Q: What does RPBE give for Hf at the Mo(110)/TiN(001) coincidence interface (one solute atom per 0.84 nm², matched at 12:10 surface cells, rotated by 26.2°, TiN strained by -1.9% and -4.1%) (remark: the same calculation in r2SCAN missed its lab check; an idealized interface, with no sites tried inside the TiN; the fracture surfaces are metastable)?
A: The solute-induced change in the work of separation per solute atom in the Rice-Wang model, solute on the TiN side after fracture (negative = embrittling) is 3.84 eV.

Task: estimate the r2SCAN+rVV10 result for Al on the Mo site at the coincidence interface between the (110) face of tetragonal MoSi2 and two graphene layers (most stable site, one solute atom per 0.71 nm², matched at 4:13 surface cells, rotated by 13.9°, graphene strained by 2.1% and 1.8%) (remark: an idealized interface, with no sites tried inside the graphene).
Answer: minimum Al-Si distance from the solute 2.59 Å, minimum Al-Mo distance from the solute 3.11 Å, net Bader charge of the Al solute 1.59 e and aluminum solute atomic volume from Voronoi analysis 17.1 Å³

Task: estimate the r2SCAN-D4//rev-vdW-DF2 result for the sublimation CdI2(s) → CdI2(g) (layered structure, space group P3m1, 13 formula units per primitive cell) (remark: the same calculation in rev-vdW-DF2 missed its lab check on differences between like compounds).
Answer: vibrationless sublimation energy Δ_subE at 0 K 140.9 kJ/mol, molar enthalpy of sublimation at T = 298 K, taken as the electronic sublimation energy minus 2RT 136.0 kJ/mol and static sublimation energy (D4 dispersion term only) 32.9 kJ/mol

Q: What does HSE06 on r2SCAN geometries give for an O atom (bonded to 2 In and 2 Ga; to 2 In and 1 Ga without the defect; 3.62 Å from the defect) at interstitial H (charge +1; as a hydroxyl; nearest metals Ga at 2.4 Å, In at 2.6 Å, Ga at 2.9 Å, In at 2.9 Å and In at 3.1 Å) in amorphous indium-gallium oxide (2:1 In:Ga) (remark: such values missed their lab check; a learned potential made the glass)?
A: The ¹⁷O QCC (C_Q) is -3.75 MHz.

Task: estimate the r2SCAN result for ZnTe (F-43m) with As on 6.25% of the Te sites (1.1×10²¹ cm⁻³) (periodic array of neutral dopants, at the undoped r2SCAN+rVV10 lattice, no spin-orbit coupling) (remark: the same calculation in HSE06 missed its lab check).
Answer: optical band gap widening of the undoped host with the same number of holes in the rigid-band model 0.454 eV, optical effective mass of the undoped host at the same hole concentration in the rigid-band approximation 0.543 mₑ and rigid-band unscreened plasma energy of the pristine host at equal hole density 1.68 eV

Task: estimate the HSE06 result for N on C's site next to a vacancy of Si in 3C-SiC (space group F-43m) (in its lowest form at each charge) (remark: the spin is unsure; not checked against measurements).
Answer: relaxation volume of the defect with charge -1, electron chemical potential at the VBM -0.2 Å³, V_rel (q = -1, E_F = CBM) 0.2 Å³, biaxial strain coefficient of the formation energy ((001) plane, tensile strain positive) in charge state -1, Fermi energy at the valence-band maximum 4 meV/%, strain derivative of the defect formation energy for uniaxial stress along [110] (tensile strain positive), charge state -1, E_F at the VBM, minimum over defect orientations -32 meV/% and strain coefficient of the formation energy (tension positive) for uniaxial loading along [110] with free lateral relaxation, most positive over orientations, charge -1, Fermi level at E_V 36 meV/%

Task: estimate the r2SCAN on HSE06 geometries result for Al on Si's site next to Zr on Si's site in alpha-quartz SiO2 (space group P3221) (charge 0, spin 1/2, about C1 symmetry, nucleus: Zr with 4 O at 1.90 to 2.03 Å, part of the defect, 2.03 Å from the atom with the most spin) (remark: HSE06, which gave the structure, may spread the hole too far).
Answer: ⁹¹Zr quadrupole coupling constant C_Q -17.8 MHz and spin density integrated over the atom's Voronoi cell -0.007 electrons

Task: estimate the rev-vdW-DF2//r2SCAN+rVV10 result for the reaction GaCl3(g) + NH2* → NH(GaCl2)* + HCl(g) (exchange with a surface group; the two bonds swap partners) at a surface In atom on H/InN(0001), with the reaction site excluded from the H coverage (H on three top atoms in four, a neighbouring In bears H, 1.30 nm² cell) (remark: not checked against measurements; the surface rearranged as it relaxed).
Answer: adsorption energy prior to reaction, negative for binding -2.03 eV

Task: estimate the HISS result for substitutional C on the O site (CO) in ordered Hf0.5Zr0.5O2 (space group #7) (on the O site with 2 Hf + 2 Zr neighbours at a mean 2.19 Å, net spin 0 μB at charge +2 and 1 μB at charge +1, in a metastable form at charge +2) (remark: one charge is never the lowest (negative U); the host also self-traps holes; such values missed their lab check).
Answer: vertical PL energy, valence band hole captured by the defect at q = +1 1.81 eV and optical ionization energy (vertical) for hole detrapping from charge +2 4.78 eV

Q: What does r2SCAN molecular dynamics give for the recoil ejection of MoF from the surface of molybdenum (110) (clean starting surface, added fluorine coverage 1.2 nm⁻²) (kick along the outward normal to the group MoF as a whole with ligands that it shared with its neighbours, which has 10 Mo-Mo and 2 F-Mo bonds to the surface and whose Mo lies 1.48 Å below the highest atom, 0.84 nm² cell at 0 K, one trajectory after a recoil of 9.008 eV)?
A: The F_restoring on MoF at t = 14.63 fs is 3.43 eV/Å, the F_restoring on MoF at t = 29.58 fs is 3.07 eV/Å, the F_restoring on MoF at t = 45.95 fs is 2.11 eV/Å, the F_restoring on MoF at t = 62.73 fs is 2.21 eV/Å, the F_restoring on MoF at t = 84.95 fs is 2.07 eV/Å and the F_restoring on MoF at t = 111.1 fs is 1.60 eV/Å.

Q: What does harmonic transition-state theory on rev-vdW-DF2 give for O transfer to the surface (MoO2Br2* → MoOBr2* + O*) on the Si-terminated Mo3Si(110) slab with a preadsorbed Br layer of 7.4 atoms nm⁻² (1.35 nm² cell) (remark: this method missed its lab check on clean surfaces' barriers; the layer rearranges into a higher form than its reference, and a lower one may exist; any barrier to entering the layer is left out; no saddle, and the path may rise further; may be too fast, as any rise to the separated fragments isn't counted)?
A: The log10 of the reactive sticking probability at 300 °C, assuming no blocking by the layer is -9.2.

Task: estimate the PBEsol result for a random distribution of Mo on the Ni sublattice of AlNi (space group #221) (6.1 per 100 lattice sites, or 12% of the Ni sites).
Answer: typical nearest-neighbor distance d(Mo–Mo) 3.45 Å, typical nearest-neighbor distance from Mo to Ni 2.86 Å, typical nearest-neighbor distance from Mo to Al 2.55 Å, typical nearest-neighbor distance d(Ni–Ni) 2.81 Å, typical nearest-neighbor distance from Ni to Al 2.45 Å and typical nearest-neighbor distance d(Al–Al) 2.81 Å

Task: estimate the HSE06 result for an adatom of Ti on free-standing monolayer WSe2 (2H) under 2% biaxial tension (remark: not checked against measurements).
Answer: E_f^0 referenced to hcp titanium 2.19 eV

Q: What does PBEsol ΔSCF on r2SCAN+rVV10 geometries give for a Hf atom (in C4H13HfN2O; bonded to 2 N and O, and to 3 O of the surface) of the adsorbed product of the step O-Hf(NMe2)3* + H2O → O-Hf(NMe2)2(OH)* + HNMe2 (earlier: Hf(NMe2)4 binds at O-H and loses NMe2 as HNMe2) on hydroxylated m-ZrO2(001) at a bridging OH coverage of 7.5 nm⁻² (coverage 0.93 per nm²) (remark: its lab check passed, but had no case like this; its calibration, in a metal, may not carry over; the product may have lower forms; less sure for a transition metal in a compound)?
A: The E_B(Hf 4f7/2) (adsorbate-free surface E_vac = 0, calibrated to one experimental line) is 20.30 eV.

Q: What does LAK on r2SCAN geometries give for an O vacancy with one H 3.1 Å away (charge 0; as a hydroxyl; the missing O was bonded to 1 In and 2 Ga; the metals nearest to the vacant site are Ga at 1.5 Å, Ga at 1.5 Å, Ga at 3.0 Å, In at 3.0 Å and In at 3.4 Å) in amorphous In-Ga oxide (In:Ga = 1:5) (remark: not checked against measurements; a learned potential made the glass; this form is never the stable one in HSE06)?
A: The overall ESR hyperfine broadening from In, Ga and H nuclei (standard deviation σ) is 159.8 mT, the overall ESR hyperfine broadening from In, Ga and H nuclei (standard deviation σ, single dominant nucleus excluded) is 23.9 mT and the PR_spin (fraction of cell, ≈180 atoms) is 0.021.

Task: estimate the ωB97X-D3(BJ) result for gaseous Ti(OMe)3(OSiMe3)⁻ (doublet, anion of: trimethoxo(trimethylsiloxo)titanium).
Answer: Hirshfeld charge on Ti 0.50 e, lowest Hirshfeld charge on a single methoxo ligand -0.36 e, highest sum of Hirshfeld atomic charges within one methoxide ligand -0.35 e, net Hirshfeld charge on the Me3SiO ligand -0.44 e, integrated spin density on the Ti atom (Hirshfeld partitioning) 0.89 and lowest single-ligand methoxide spin population (Hirshfeld analysis) 0.02